Crystal & Space group & System & Theory & Volume [Å³/atom] \\
\hline
Al2SeSCl2 & P-1 & - & BEEF-vdW & 28 \\
ordered In$_{0.5}$Ga$_{0.5}$P$_{0.25}$As$_{0.75}$ & P3m1 & under uniaxial strain of +3.6% in the [0001] direction & vdW-DF3-opt2 & 26 \\